With r2SCAN, we obtain for an As-for-Al substitution (AsAl) in aluminium nitride a net atomic charge of As from Bader analysis, defect charge state +2 of 2.25 e, a net atomic charge of As from Bader analysis, defect charge state 0 of 1.30 e, a net atomic charge of As from Bader analysis, defect charge state -1 of 0.72 e and a net atomic charge of As from Bader analysis, defect charge state -2 of 0.17 e.
Calculations on an As-for-O substitution (AsO) in IGZO (#160) (substitutional site 3a, first coordination shell 1 × Ga and 3 × Zn, average site-to-neighbour distance 1.98 Å) with r2SCAN (remark: this charge state isn't settled) yield a net atomic charge of As from Bader analysis, defect charge state +5 of 1.77 e, a net atomic charge of As from Bader analysis, defect charge state 0 of -0.65 e and a net atomic charge of As from Bader analysis, defect charge state -1 of -0.94 e.